Computed values

Crystal & Space group & Functional & Remark & Result \\
\hline
rhombohedral MoCsCl6 & R3m, rhombohedral & r2SCAN+U+rVV10 & - & formation energy -1.29 eV per atom \\
trigonal Mn2AgI6 & P-31m, trigonal & r2SCAN+U+rVV10 & - & sizes of spin moments (with spin-orbit coupling, Mn) 4.53 μB; net spin moment (with spin-orbit coupling) 9.19 μB per formula unit \\
tetragonal Au2Nb3 & I4/mmm, tetragonal & DFT-r2SCAN & - & shear modulus 40.5 GPa; Young's modulus 113 GPa; Poisson ratio 0.40; density 12.7 g/cm³; hydrostatic bulk modulus 187 GPa; universal anisotropy index 12 \\
Sr2AgAu3Ge4 & P-4m2 & DFT-r2SCAN & - & nearest neighbours (Au–Ge) 2.54 Å; nearest neighbours (Ag–Ge) 2.66 Å; nearest neighbours (Sr–Ge) 3.39 Å \\
LaPt2GaAl & P4/nmm & DFT-r2SCAN & - & electrons per atom (filled shells, La 5d) 2.1; band centre from the Fermi level (filled shells, La 5d) -2.71 eV; electrons per atom (filled shells, La 4f) 0.2; band centre from the Fermi level (filled shells, La 4f) -2.06 eV; electrons per atom (filled shells, Pt 5d) 9.0; band centre from the Fermi level (filled shells, Pt 5d) -3.72 eV \\
triclinic RhPd3Bi2O8 & P-1, triclinic & DFT-r2SCAN & - & states at the Fermi level 0.26 per eV per atom \\
tetragonal Au2PtMg & I-4m2, tetragonal & DFT-r2SCAN & - & interband ε2 (3 eV) 10; interband ε2 (5 eV) 5.3 \\
orthorhombic WSr3O5Cl2 & Cmcm, orthorhombic & DFT-r2SCAN & - & energy above hull 0.0 meV/atom; cohesive energy 5.69 eV/atom; density 4.88 g/cm³; formation energy with spin-orbit coupling -2.947 eV/atom \\
La4Zn2Al & R-3m & DFT-r2SCAN & - & calculated band gap 0.00 eV \\
orthorhombic TiNaCsO3 & Cmcm, orthorhombic & DFT-r2SCAN & - & mean Bader basin volume (Cs) 31.0 Å³; mean Bader basin volume (Na) 8.4 Å³; mean Bader basin volume (Ti) 7.6 Å³; mean Bader basin volume (O) 15.9 Å³ \\
monoclinic Cr2Te4O11 & P21/c, monoclinic & r2SCAN+U & - & formation energy -1.52 eV per atom \\
Fe2ZnC & R3m & DFT-r2SCAN & metallic, and in good metals electrons carry most of the heat & bulk over shear modulus 1.74; longitudinal sound speed 6.35 km/s; transverse sound speed 3.62 km/s; mean sound speed 4.03 km/s; Debye temperature 548 K; minimum lattice thermal conductivity 1.6 W/(m K) \\
MgHf6Rh5 & Immm & DFT-r2SCAN & - & states at Fermi level with spin-orbit coupling 0.58 per eV per atom; cohesive energy with spin-orbit coupling 6.04 eV/atom \\
tetragonal Ga12AuCa2 & P4/mmm, tetragonal & DFT-r2SCAN & - & absorption of a small sphere in water (400 to 700 nm) 9.3 μm²/μm³; absorption of a small sphere in water (700 to 1350 nm) 4.1 μm²/μm³ \\
B2 neptunium monotelluride & - & r2SCAN+rVV10 & - & nearest neighbours (Np–Te) 3.31 Å \\
hexagonal Al3AgCa2 & P63/mmc, hexagonal & DFT-r2SCAN & - & absorption of a small sphere in water (400 to 700 nm) 17 μm²/μm³; absorption of a small sphere in water (700 to 1350 nm) 5.0 μm²/μm³ \\